Simulation summary

formula  case  functional  remark  result
low-density a-InGaZnO$_4$ model with ρ = 5.53 g·cm⁻³  In atom (with a share of the trapped electrons; neighbours O at 2.06, 2.11 and 2.14 Å; nearest metal In at 2.87 Å; 2.76 Å from the defect) at an O vacancy (charge 0; the missing O was bonded to 3 In and 1 Ga; nearest metals In at 2.2 Å, Ga at 2.2 Å, In at 2.4 Å, In at 2.8 Å and In at 3.0 Å)  r2SCAN meta-GGA  such values missed their lab check, which had only other elements; a learned potential made the glass  ¹¹⁵In quadrupole coupling C_Q (eQV_zz/h) -232 MHz; quadrupole asymmetry parameter η 0.56
SiOCH model surface of methylated a-SiO$_2$ (2.8 Si-CH$_3$/nm², 1.4 OH/nm²)  reaction O-H* + Ru(dmbd)(CO)3 → O-Ru(CO)3(dmbd·H)* (Ru(dmbd)(CO)3 = tricarbonyl(2,3-dimethylbutadiene)ruthenium) at a full inhibitor layer of (dimethylamino)trimethylsilane (bound by SiMe3(NMe2) + H* → SiC3H9* + C2H7N; 0.7 per nm²), 1.45 nm² surface unit cell, gas-phase pressure of 10 Pa  transition-state theory on r2SCAN+rVV10  not checked against measurements; an unconfirmed saddle; one patch of a glass that a learned potential made; the slab may have a lower form; with estimated vibrations  log10 of the prefactor of the reaction from the adsorbed state in s⁻¹ at 250 °C 11.9; decadic logarithm of the rate coefficient in s⁻¹ for reaction out of the adsorbed state at 250 °C -5.7